| Crystal | Case | Theory | Shortest W-Ru distance [Å] | Bader charge of the W solute [e] | Expansion normal to the boundary, relative to the clean one [Å] |
|---|---|---|---|---|---|
| tungsten at the (21-31) twin interface in hexagonal close-packed ruthenium | substitutional solute on the Ru site, 1.07 atoms nm⁻² | r²SCAN | 2.48 | 0.93 | 0.02 |